At the GGA-PBEsol level, an As substitutional on Te in ordered CdSe$_{0.5}$Te$_{0.5}$ [R3m] (1-in-7 replacement) shows a cell parameter a of 4.388 Å, a cell parameter along the c axis of 21.81 Å, a mean dopant-site bond length (CN = 4) of 2.562 Å and an atomic volume change ΔΩ/Ω$_0$ of -1.805 %.

At the GGA-PBEsol level, a Fe substitutional on In in ordered Al$_{0.25}$In$_{0.75}$As [P$\bar{4}$3m] (1-in-12 replacement) shows a cell parameter a of 5.943 Å, a mean dopant-site bond length (CN = 4) of 2.390 Å and an atomic volume change ΔΩ/Ω$_0$ of -1.919 %.

At the PET-OMAD-S (machine-learned potential) level, ordered Ga$_{0.75}$Al$_{0.25}$As (11$\bar{2}$0) [P3m1] (thickness t = 6.0 Å) shows a surface energy per unit area of 0.6 J/m2.

At the DFT-LDA level, a neutral native Ni interstitial in Co$_4$NiSi$_{10}$ [C2/m] (45-atom host supercell) shows a density of states within about 0.4 eV of the Fermi energy of 0.232 states/eV per atom.

At the DFT-LDA level, a Te substitutional on Br in InBr (indium(I) bromide) [Cmcm] (1-in-12 replacement) (remark: doubtful: it includes the strain energy of another functional's geometry) shows a substitutional energy of 1.4 eV.

According to GGA-PBE, TiCrO$_4$ [Cmmm] has a formation enthalpy of -2.4 eV atom⁻¹.

According to PET-MAD-S 1.6+D3(BJ) (machine-learned potential), the (010) surface of AlGa2As3 [Cmc21] (10.4 Å film) has a surface energy per unit area of 0.8 J/m2.

At the GGA-PBE level, MgCd2Pr [Fm-3m] shows a mass density of 6.435 g/cm3, a mean NN distance of 3.197 Å, a cell parameter a of 7.384 Å, an average bond length from Mg to its 8 closest atoms of 3.197 Å and an average bond length from Cd to its 8 closest atoms of 3.197 Å.